Simulation summary

transfer of one hydrogen atom from CH3OH* to the surface, leaving CH3O*, on Ru(0001) initially covered with 1.9 Cp rings/nm², A = 1.59 nm²
functional: rev-vdW-DF2
remark: this method missed its lab check on clean surfaces' barriers; the clean surface's cell may differ in width
coverage-induced shift of the transition-state energy from its clean-surface value, both relative to the gas phase: -0.09 eV

reaction Ru(chd)(CO)3* → Ru(cyclo[CH2CHCHCHCHCH])(CO)3* + H* on Al-terminated RuAl(100) precovered with 22.3 Ru per nm², 1.61 nm² cell, chd: 1,3-cyclohexadiene
functional: rev-vdW-DF2
remark: this method missed its lab check on clean surfaces' barriers; the program warned about an electronic state; the layer rearranges into a higher form than its reference, and a lower one may exist; the search may have missed a lower arrangement of the layer; it binds differently on the clean surface; further bonds break past the saddle
coverage-induced shift of the transition-state energy from its clean-surface value, both relative to the gas phase: -4.68 eV

decomposition of *Ir(CH2CHCH2)(CO)3 to *Ir(CH2CHCH2)(CO)2 and *CO on NH-modified Ir(111) (NH coverage 5.6 nm⁻²), A = 1.61 nm²
functional: optB88-vdW//rev-vdW-DF2
remark: the same calculation in rev-vdW-DF2 missed its lab check on clean surfaces' barriers; the layer has a lower arrangement that the search missed; the layer rearranges into a higher form than its reference, and a lower one may exist; the search may have missed a lower arrangement of the layer; the clean surface's value is doubtful; it binds differently on the clean surface
coverage-induced shift of the transition-state energy from its clean-surface value, both relative to the gas phase: 1.03 eV

formation of CH3C(CH3)OH* and H* from CH3CH(CH3)OH* on the Mo(110) slab with EtCp preadsorbed at a surface density of 2.3 nm⁻², A = 1.75 nm²
functional: RPBE//rev-vdW-DF2
remark: the clean surface's cell may differ in width
coverage-induced shift of the transition-state energy from its clean-surface value, both relative to the gas phase: 1.10 eV